DFT results

r2SCAN+SOC gives Ta2WGe2Si4 (C222, orthorhombic) (remark: doubtful: it includes the strain energy of another functional's geometry) a formation energy of -0.24 eV atom⁻¹.
TPSS gives Hf8CN (Fm-3m, cubic) (remark: doubtful: it includes the strain energy of another functional's geometry) a formation energy of -0.53 eV atom⁻¹.
PBEsol+SOC gives KLi2Bi (Pmmn, orthorhombic) a formation energy of -0.49 eV atom⁻¹.
When SrMoO4 (I41/a) is measured, the formation enthalpy is -1544 kJ/mol, or -2.667 eV/atom. DFT (r2SCAN) gives scheelite-type SrMoO4 a formation energy of -2.77 eV atom⁻¹.
MS-PBEl predicts that BaSiN2 (Cmce, orthorhombic) has a formation energy of -1.13 eV atom⁻¹.
DFT (r2SCAN) predicts that In2S2Te (Immm, orthorhombic) has a formation energy of -0.54 eV atom⁻¹.
PET-OMAD-S (machine-learned potential) gives CaMgAgAuCd (C2221, orthorhombic) a formation energy of -0.39 eV atom⁻¹.
mBEEF gives GaVO4 (I-4, tetragonal) a formation energy of -2.36 eV atom⁻¹.
DFT (LDA) gives Mg4Zn3In (P4/mmm, tetragonal) (remark: doubtful: it includes the strain energy of another functional's geometry) a formation energy of -0.06 eV atom⁻¹.
DFT (PBEsol) gives Cd6S3Se2Te (P3m1, trigonal) a formation energy of -0.55 eV atom⁻¹.
DFT (PBEsol) predicts that Au2In (Fd-3m, cubic) has a formation energy of -0.05 eV atom⁻¹.
RPA@r2SCAN gives ordered Mg0.75Zn0.25O (P-6m2, hexagonal) a formation energy of -2.67 eV atom⁻¹.